With DFT (PBEsol), we obtain for CsSnTe2S in P-1, triclinic a formation energy of -0.58 eV/atom.
With HSE06 hybrid DFT, we obtain for neutral S on the Se site (S_Se) (site 3 of 4) in a sheet of Sn3GeS4Se4 (36-atom simulation cell) an electron affinity of 5.26 eV.
With PET-OMAD-S (machine-learned potential), we obtain for the (100) facet of Pd7CuAs2 in I4/mmm, tetragonal (d_slab = 7.9 Å) a surface energy per unit area of 1.26 J m-2.
Calculations on a neutral native Al interstitial (Al_i) in Sc2Ga5Al in Pbam, orthorhombic (32-atom simulation cell) with r2SCAN meta-GGA yield a maximum atomic displacement in the host lattice of 0.567 Å.